| crystal | space group | functional | remark | E_f [eV per atom] |
|---|---|---|---|---|
| RuInKH₆ | P312 | RPA@r2SCAN | doubtful: it includes the strain energy of another functional's geometry | -0.1 |
| ZnHgCd₂SeS₃ | Pmm2 | r²SCAN | - | -0.7 |